{"compound": "simple hexagonal Si", "space_group": "P6/mmm", "system": "started as P6/mmm", "method": "GFN1-xTB (tight binding)", "computed band gap Eg [eV]": 0.0, "expt.": "Si (phase not stated): band gap = 1.12 eV (near room temperature)"}
{"compound": "Ba2PtNiO6", "space_group": "Fm-3m", "method": "DFT-r2SCAN", "electronic density of states near the Fermi level (within about 0.2 eV) [states/eV per atom]": 0.432, "electron spin polarization in an energy window around EF [%]": -99.03, "G_VRH [GPa]": 67.99, "Hill-averaged Young's modulus [GPa]": 175.8, "c11 [GPa]": 207.0, "c12 [GPa]": 108.2}
{"compound": "Sc4IrAg2Zn", "space_group": "R-3m", "system": "under an applied pressure of 4 GPa", "method": "DFT-r2SCAN", "electronic density of states near the Fermi level (within about 0.2 eV) [states/eV per atom]": 0.623}
{"compound": "TiSn2SSe5", "space_group": "P3m1", "system": "in the HfSn2SSe5 lattice", "method": "GW (G0W0 from PBE)", "computed band gap Eg [eV]": 1.0}